Calculated properties

polar orthorhombic (Pca21) HfO2 with Sr on 3.12% of the cation sites and compensating vacancies on 1.56% of the O sites (clamped to the polar phase's (111) plane at -2% biaxial strain, in its own lowest orientation, one quasi-random Hf31SrO63 cell) was studied in r2SCAN meta-GGA (remark: not checked against measurements), where its pseudocubic short-axis length equals 5.000 Å, its bpc (apc ≤ bpc ≤ cpc) equals 5.050 Å and its largest of the three pseudocubic cell lengths equals 5.213 Å.
monoclinic (P21/c) HfO2 with La on 12.5% and Ce on 6.25% of cation sites and compensating vacancies on 3.12% of O sites (fully relaxed, single Hf26La4Ce2O62 SQS) was studied in DFT-LDA (remark: not checked against measurements), where its pseudocubic short-axis length equals 5.128 Å, its bpc (apc ≤ bpc ≤ cpc) equals 5.218 Å and its largest of the three pseudocubic cell lengths equals 5.284 Å.
Within r2SCAN meta-GGA, antipolar orthorhombic (Pbca) HfO2 with Ga on 18.8% of the cation sites and compensating vacancies on 4.69% of the O sites (stress-free, one quasi-random Hf26Ga6O61 cell) (remark: not checked against measurements) is found to have a pseudocubic short-axis length of 4.994 Å, a bpc (apc ≤ bpc ≤ cpc) of 5.039 Å and a largest of the three pseudocubic cell lengths of 5.175 Å.
t-phase ZrO2 (P42/nmc) with 3.12% Cd (cation-site basis) and 1.56% compensating O vacancies (O-site basis) (fully relaxed, single Zr31CdO63 SQS) was studied in r²SCAN+rVV10 (remark: not checked against measurements), where its pseudocubic short-axis length equals 5.089 Å, its bpc (apc ≤ bpc ≤ cpc) equals 5.089 Å and its largest of the three pseudocubic cell lengths equals 5.194 Å.